Calculated properties

Calculations on the (110) YbPb surface (P4/mmm) (10.0-Å-thick slab) with r2SCAN+SOC (remark: doubtful) yield a density of electronic states g(E) within roughly 0.2 eV on either side of the Fermi level of 3.581 states/eV per atom.

With DFT (PBEsol), we obtain for ScTa2Ga4 (I4/mmm) a density of electronic states g(E) within roughly 0.2 eV on either side of the Fermi level of 0.388 states/eV per atom.

With DFT (PBEsol), we obtain for the (10-10) surface of MgPd3Cu2 (P-3m1) (3.7 Å film) (remark: doubtful) a density of electronic states g(E) within roughly 0.2 eV on either side of the Fermi level of 0.413 states/eV per atom.

With DFT (r2SCAN), we obtain for YRuZn₂ (I4/mmm) a density of electronic states g(E) within roughly 0.2 eV on either side of the Fermi level of 0.348 states/eV per atom and an average band velocity magnitude at EF of 6.455 10⁵ m/s.

Calculations on the (110) surface of Mg4ScZn5 (P4/mmm) (6.9 Å film) with DFT (PBEsol) (remark: doubtful: the cells may differ in a second way, such as a distortion that only some of them made, so their differences needn't come from the stated change) yield a density of electronic states g(E) within roughly 0.2 eV on either side of the Fermi level of 0.595 states/eV per atom.

Calculations on the (010) CaY₂Te₃ surface (Immm) (12.2-Å-thick slab) with DFT (PBEsol) yield a density of electronic states g(E) within roughly 0.2 eV on either side of the Fermi level of 0.520 states/eV per atom.

With DFT (r2SCAN), we obtain for the (100) FeRh₂Ge surface (I4/mmm) (4.0-Å-thick slab) a density of electronic states g(E) within roughly 0.2 eV on either side of the Fermi level of 0.794 states/eV per atom, a spin polarization near EF of -36.15 % and a maximum spin magnetic moment on a single atom of 3.486 μB.

Calculations on the (101̄0) NiCuSb₂ surface (P3̄m1) (3.5-Å-thick slab) with DFT (r2SCAN) yield a density of electronic states g(E) within roughly 0.2 eV on either side of the Fermi level of 0.470 states/eV per atom.